Computed values

According to r2SCAN+rVV10//rev-vdW-DF2, the splitting of surface-bound AlH(CH<sub>3</sub>)<sub>2</sub> into surface-bound Al(CH<sub>3</sub>)<sub>2</sub> and H on the Al/Co-terminated (110) face of CoAl already carrying 6.6 CH<sub>3</sub> adsorbates per square nanometer (0.91 nm² cell) (remark: this method puts whole depositions too far uphill; the layer rearranges into a higher form than its reference, and a lower one may exist; an adsorbed state may be short-lived; the slab's lower magnetic state isn't used) has an energy change of the surface reaction, each species adsorbed on its own of 0.12 eV.

According to transition-state theory with Eckart tunneling on ωB97M-V//ωB97X-D3(BJ), the gas-phase reaction MoOF<sub>4</sub> + CH<sub>3</sub>CH(CH<sub>3</sub>)OH → MoO(CH<sub>3</sub>CH(CH<sub>3</sub>)O)F<sub>3</sub> + HF (remark: this method missed its lab check on rates) has a base-10 logarithm of the high-pressure-limit probability of reaction per collision at 100 °C of -6.1, a base-10 logarithm of the high-pressure-limit probability of reaction per collision at 200 °C of -6.0, a base-10 logarithm of the high-pressure-limit probability of reaction per collision at 300 °C of -6.0 and a base-10 logarithm of the high-pressure-limit probability of reaction per collision at 400 °C of -5.9.

According to HISS, the Cl<sub>C</sub>-C<sub>i</sub> associate in 4H-SiC in P6<sub>3</sub>mc (on the hexagonal site of C, net spin 1 μB at charge 0 and 0 μB at charge -1) (remark: it has rearranged away from the named sites; such values missed their lab check) has a Franck-Condon photoionization energy for electron release from charge -1 of 0.87 eV and a vertical photoluminescence energy for hole capture at charge -1 of 2.81 eV.

According to rev-vdW-DF2, the Mo((CH<sub>3</sub>)<sub>3</sub>CN)2(N(CH<sub>3</sub>)<sub>2</sub>)2* → Mo(CH<sub>3</sub>C(CH<sub>2</sub>)(CH<sub>3</sub>)N)((CH<sub>3</sub>)<sub>3</sub>CN)(N(CH<sub>3</sub>)<sub>2</sub>)2* + H* step on Mo(321) with a preadsorbed NH layer of 9.0 nm⁻² (1.67 nm² cell) (remark: this method missed its lab check on clean surfaces' barriers; the barrier may be far too high, as the path may not begin at the reactant's lowest pose; the search may have missed a lower arrangement of the layer; any barrier to entering the layer is left out) has a transition-state energy referenced to the vapor-phase reactant of 0.15 eV.